Computed values

Within DFT (r2SCAN), V_O[0] in dimagnesium silicate (Cmc21) (Wyckoff position 4a at (0, 0.25, 0.36), O-rich limit) is found to have a formation energy of 6.76 eV. Within DFT (r2SCAN), a neutral Ga vacancy in LaMgGa (P-62m) (site 1a at 0 0 0, Ga-rich) is found to have a formation energy of 2.45 eV. Within r2SCAN+rVV10, V_In[0] in InAlSb2 (I-42d) (In-rich) is found to have a formation energy of 3.02 eV. Within DFT (r2SCAN), a neutral O vacancy in ScGeTaO6 (P42nm) (site 4c at 0.2 0.2 0.18, O-rich) is found to have a formation energy of 5.28 eV. Within r2SCAN+U, V_Sr[0] in SrMn4O8 (C2/m) (Sr-rich) is found to have a formation energy of 7.89 eV. Within DFT (r2SCAN), V_Ca[0] in CaNi2As2 (I4/mmm) (Ca-rich) is found to have a formation energy of 3.19 eV. Within DFT (r2SCAN), a neutral Pd vacancy in NdPdSb (P63/mmc) (Pd-rich) (remark: Another defect let the crystal relax to a form that is 7 meV per atom lower, so the crystal may be unstable, though in a metal so small a gain may come from the sampling of k-points) is found to have a formation energy of 0.98 eV. A neutral Si vacancy in Ge3Si13 (P1) (site 1a at 0.87 0.62 0.13, Si-rich) was studied in DFT (r2SCAN), where its formation energy equals 3.41 eV. A neutral Rh vacancy in La2MnRh3Ge4 (P-4m2) (site 1c at 0.5 0.5 0.5, Rh-rich) was studied in DFT (r2SCAN), where its formation energy equals 1.76 eV. V_Ta[0] in 211 MAX phase Ta2AlC (Ta-rich) was studied in DFT (r2SCAN), where its formation energy equals 3.22 eV. Within DFT (r2SCAN), V_Si[0] in LaIr2Si2 (P4/nmm) (Si-rich growth, Wyckoff site 2b at x = 0.75, y = 0.25, z = 0.5) is found to have a formation energy of 2.27 eV. Within DFT (r2SCAN), V_Al[0] in L10 manganese aluminum (Al-rich) is found to have a formation energy of 2.75 eV. Within DFT (r2SCAN), a neutral Sr vacancy in Ruddlesden-Popper Sr2TiO4 (I4/mmm) (Sr-rich) is found to have a formation energy of 8.87 eV. Within DFT (r2SCAN), a neutral Ga vacancy in ScGa (Cmcm) (Ga-rich) is found to have a formation energy of 2.34 eV. Within DFT (r2SCAN), a neutral Co vacancy in Co23B6 (Fm-3m) (site 4a at 0 0 0, Co-rich) is found to have a formation energy of 0.85 eV. Within DFT (r2SCAN), V_P[0] in Y6Zn23P (Fm-3m) (P-rich) is found to have a formation energy of 3.53 eV. Within DFT (r2SCAN), V_Sc[0] in inverse perovskite Sc3InC (Sc-rich) is found to have a formation energy of 4.52 eV. V_Ag[0] in CaPd2Ag10 (Fmmm) (under silver-rich conditions, 8d position at fractional coordinates 0.25, 0, 0.25) was studied in DFT (r2SCAN), where its formation energy equals 0.77 eV. Within r2SCAN+rVV10, V_As[0] in germanium diarsenide (Pbam) (at (0.23, 0.54, 0), Wyckoff 4g, in the As-rich regime) is found to have a formation energy of 1.89 eV. Within r2SCAN+rVV10, V_Ag[0] in Ag2MgSiTe4 (I-42m) (Ag-rich) is found to have a formation energy of 0.30 eV. Within DFT (r2SCAN), V_Ca[0] in α-dicalcium diphosphate (Wyckoff position 4e at (0.35, 0.11, 0.59), Ca-rich limit) is found to have a formation energy of 11.36 eV. Within DFT (r2SCAN), V_Ba[0] in double perovskite Ba2ScTaO6 (Fm-3m) (Ba-rich) is found to have a formation energy of 9.67 eV. Within r2SCAN+rVV10, V_Cd[0] in HgCd3Se4 (P-43m) (Cd-rich) is found to have a formation energy of 3.20 eV. V_As[0] in Ca2ZnAsP (Cmc21) (As-rich) was studied in DFT (r2SCAN), where its formation energy equals 3.54 eV.